{"formula": "amorphous InGaZnO4 of low density (4.75 g/cm³)", "case": "O atom (neighbours Zn at 1.89 Å (which has 4 O), Zn at 1.99 Å (4 O), Zn at 2.01 Å (4 O), In at 2.21 Å (5 O); 3.47 Å from the defect) at an O vacancy holding one H (charge 0; as H on metal; the missing O was bonded to 3 In; nearest metals In at 1.8 Å, In at 2.0 Å, In at 2.2 Å, Zn at 3.1 Å and Zn at 3.3 Å)", "xc": "LAK on r2SCAN geometries", "remark": "not checked against measurements; a learned potential made the glass; it may ionize in a larger cell; this form is never the stable one in HSE06", "oxygen-17 isotropic hyperfine coupling (HFC) [MHz]": -36.3, "¹⁷O HFC tensor principal value of least magnitude [MHz]": -30.0, "intermediate-magnitude principal value of the ¹⁷O hyperfine tensor [MHz]": -30.1, "¹⁷O hyperfine coupling Azz (largest-magnitude principal value) [MHz]": -48.9}